Computed values

* tetragonal ZrHf3O8 (space group P-4m2): revPBE computed smallest direct gap 4.451 eV